Simulation summary

ωB97X-D3(BJ) run on gaseous Te(NEt2)(OH)⁻, doublet, anion of: (diethylamido)(hydroxo)tellurium finished: distance between the tellurium and nitrogen atoms = 2.196 Å, distance between the tellurium and oxygen atoms = 2.179 Å, ∠N–Te–O = 154 degrees